With r2SCAN+rVV10, we obtain for the ligand transfer F* + Si(CH3)3(NMe2) → NMe2* + SiF(CH3)3, which hands NMe2 to a top Si atom (originally bonded to 3 O and 1 F) on α-cristobalite SiO2(101) with 4.9 F atoms per nm² (cell area 1.63 nm²) (remark: not checked against measurements) an adsorption energy before reaction (negative if bound) of -0.58 eV, a reaction energy (from the separated reactants to the separated products) of -0.42 eV, a reaction energy (from the separated reactants to the adsorbed products, before desorption) of -0.85 eV and a desorption energy of the gaseous product of 0.43 eV.
With r2SCAN+rVV10, we obtain for HfCl4 adsorbed on a full inhibitor layer of (dimethylamino)trimethylsilane (bound by SiMe3(NMe2) → SiC5H14N* + ½ H2; 1.9 per nm²) on bare Ru(0001) (1.57 nm² cell) (remark: not checked against measurements; it binds more strongly between the inhibitors) a molecular adsorption energy (negative if bound) of -0.44 eV.
With DFT-r2SCAN, we obtain for a Ga atom (bonded to 4 O; 3.24 Å from the defect) at an O vacancy holding one H (charge +1; as H on metal; the missing O was bonded to 1 In and 2 Zn; nearest metals Zn at 1.8 Å, In at 2.2 Å, Zn at 2.9 Å, Ga at 3.1 Å and Ga at 3.2 Å) in low-density amorphous InGaZnO4 (5.24 g/cm³) (remark: such values missed their lab check; a learned potential made the glass) a quadrupole coupling C_Q of ⁷¹Ga of -13.0 MHz and a field-gradient asymmetry η of 0.66.
Calculations on a two-atom system of uncharged S and Nb in free space (lowest state found, E(AB) − E(A) − E(B)) with scalar-relativistic Hartree-Fock (remark: not checked against measurements) yield an interaction energy (1.8 Å apart) of 0.276 eV and an interaction energy (2 Å apart) of -2.015 eV.
Calculations on the removal of one surface atom as Si(g) on 4H-SiC(0001), with one OH on each top Si atom (0.98 nm² cell) with RPBE//r2SCAN+rVV10 (remark: not checked against measurements; an upper bound; on the hexagonally stacked one of this polytype's two terraces) yield a removal energy (at the easiest site found, with any ligands taken from the surface) of 10.73 eV.
With HSE06-D3//r2SCAN+rVV10, we obtain for CF2 adsorbed on Si(110), with one H on each top Si atom (coverage 0.80 per nm², reacted: CHF2 (with H from the surface, on Si)) (remark: not checked against measurements; other products may be lower) a reactive adsorption energy from the gas (negative if exothermic) of -2.66 eV.
Calculations on perovskite CaTiO3 with 4 Sn for Ti in 8 formula units (one quasi-random cell, stress-free, space group P1, pseudocubic axes a ≤ b ≤ c, single domain at 0 K and fixed strain) with r2SCAN+rVV10 with PBEsol's Born charges and ε∞ (remark: this method missed its lab check; the cell is polar, so this may be a frozen ferroelectric's response; r2SCAN+rVV10 overestimates undoped CaTiO3's permittivity) yield a mean static permittivity of 37.2, a static permittivity along a of 55.6, a static permittivity along b of 27.3 and a static permittivity along c of 28.8.
Calculations on H2O* → OH* + H* on Mo(110) precovered with 2.7 CH2CHCH2/nm² (A = 1.12 nm²) with harmonic transition-state theory on optB88-vdW//rev-vdW-DF2 (remark: the same calculation in rev-vdW-DF2 missed its lab check on clean surfaces' barriers) yield a log10 of the forward rate constant in s⁻¹ (200 °C) of 10.2, a log10 of the forward rate constant in s⁻¹ (300 °C) of 10.6, a log10 of the forward rate constant in s⁻¹ (400 °C) of 10.9 and a log10 of the backward rate constant in s⁻¹ (300 °C, per site at unit coverages) of -1.6.
Calculations on the gas-phase reaction TaI5 → TaI4 + I with optB88-vdW//PBE0-D3(BJ) (remark: not checked against measurements) yield a reaction enthalpy at 298 K of 203.0 kJ/mol.
With RPBE//rev-vdW-DF2, we obtain for CH2CH2CCCHCHC* + O* -> CHCH2CCCHCHC* + OH* on Ir (211) (remark: not checked against measurements) a reaction energy (each species adsorbed separately) of -0.05 eV.
With B3LYP-D4/C-PCM, we obtain for the transition state in the aqueous cleavage of the Sn-O bond of Sn(OH)3-OSn(OH)3 (a cluster model of SnO2) by water (3 further explicit waters, in pure water, hydrolysis; at this point: Sn-O breaks) a Sn-O distance (bond to the leaving group) of 3.401 Å and a magnitude of the imaginary frequency of 30 cm-1.
With CCSD(T)//ωB97X-D3(BJ), we obtain for the gas-phase ion-pair formation e⁻ + Te(SiMe3)Cl → TeCl⁻ + SiMe3⁺ + e⁻ (remark: not checked against measurements) a thermochemical threshold energy at 0 K of 6.77 eV.
Calculations on the point defect P_O in bixbyite In2O3 (Ia-3) (total spin moment of 1 μB in the +2 charge state and 0 μB in the +1 charge state) with DD-r2SCAN (remark: it has rearranged away from the named sites; one charge is never the lowest (negative U); such values missed their lab check) yield a vertical emission energy if radiative (electron capture at charge +2) of 0.55 eV and a vertical photoionization energy (electron release from charge +1) of 2.32 eV.
With rev-vdW-DF2, we obtain for Ti(N(CH3)2)2Cp adsorbed on Si-terminated C54-TiSi2(111) a C-C bond length within the adsorbate of 1.42 Å.
With DFT (LDA), we obtain for wurtzite-structure Al0.75Sc0.25N with 12.5% cation-site occupancy by germanium and 4.17% charge-compensating metal-site vacancies (0 GPa, Al28Sc12Ge6N48 quasirandom supercell, single configuration) (remark: the same calculation in r2SCAN+rVV10 missed its lab check) an optical permittivity perpendicular to c of 5.32 and an optical permittivity along c of 5.57.
With r2SCAN on r2SCAN+rVV10 geometries, we obtain for an O atom (bonded to C, and to Zr of the surface; accepting an H bond from O) of intact adsorbed acetylacetone (enol) on clean (-111)-oriented monoclinic ZrO2 surface (at a coverage of 0.75/nm²) (remark: at best metastable, as a reacted form is lower) a Bader charge of O (ground state) of -1.27 e, a Bader charge of O (with the core hole, counting its charge) of -0.75 e and an adsorbate's gain of Bader electrons with the core hole (which overstates the charge transfer) of 0.26.
Calculations on a P4mm PbTiO3(001) slab between two SrO-terminated SrRuO3(001) electrodes held at the same potential (film: 17 cation layers, termination: TiO2, biaxial strain: -1%, electrodes: SrRuO3 (cubic perovskite) strained to the film, model: abrupt single-domain) with PBEsol on r2SCAN+rVV10 geometries (remark: not checked against measurements; sensitive to spin; carriers spilled into the film in r2SCAN+rVV10, so barriers and fields reflect a pinned band edge, not the interface) yield an out-of-plane electric field in the film (negative if it opposes the polarization) of -4.6 MV/cm.
Calculations on the vapor-phase conversion of Ni(acac)2 and AlH3 into NiH(acac) and AlH2(acac) via exchange of ligands (acac: acetylacetonate) with ωB97X-D3(BJ) (remark: a ground state's spin is unsure) yield a transition-state entropy at 298 K and 1 bar (relative to the separated reactants, triplet path, step 2 of 2) of -173.1 J/(mol K) and a zero-point contribution to the transition-state enthalpy (relative to the separated reactants, triplet path, step 2 of 2) of 15.3 kJ/mol.
Calculations on the point defect Mo_Ga in ZB GaAs with DD-RSH-CAM yield a highest stable charge of 1 e and a lowest stable charge of -1 e.
Calculations on complex of one Ni atom on an Al site and one Al vacancy in NiAl (Pm-3m) with DFT-r2SCAN (remark: not checked against measurements; its lowest form is Ni vacancy plus 2 × Ni on Al's site) yield a binding energy (positive if they attract) (Ni vacancy and 2 × Ni on Al's site) of 0.18 eV.
With ωB97M-V//ωB97X-D3(BJ), we obtain for the reactant adduct in the vapor-phase ligand-exchange step MoBr4 + AlH(CH3)2 → MoHBr3 + Al(CH3)2Br (on the triplet surface) (remark: not checked against measurements) an enthalpy at 298 K relative to the separated reactants of -40.9 kJ/mol.
With ωB97M-V//ωB97X-D3(BJ), we obtain for gaseous GaCl2(OPh) (name: dichloro(phenoxo)gallium) (remark: not checked against measurements) a vertical ionization energy of 8.66 eV, an adiabatic ionization energy of 8.16 eV, a vertical electron affinity of 0.30 eV, an adiabatic electron affinity of 1.89 eV and an anion vertical detachment energy of 3.47 eV.
With DFT-r2SCAN, we obtain for Cr hopping between interstitial positions in wurtzite GaN (P63mc) (path: the lowest for long-range travel within one plane, charge +3) (remark: the supercell may bias an open shell's anisotropy; not checked against measurements) a lowest principal value of the saddle's elastic dipole less the ground state's orientation average (positive if it expands the crystal) of 2.2 eV, a middle principal value of the saddle's elastic dipole less the ground state's orientation average (positive if it expands the crystal) of 7.5 eV and a highest principal value of the saddle's elastic dipole less the ground state's orientation average (positive if it expands the crystal) of 12.5 eV.
Calculations on Al2O3 (R-3c) (α-Al2O3 structure type, shear plane (01-12), shear direction [0-111], other σ_ij = 0) with DFT-r2SCAN (remark: this method missed its lab check) yield an ideal shear strength (first peak of the true stress) of 31.1 GPa and a ratio of the ideal strength to the shear modulus of 0.161.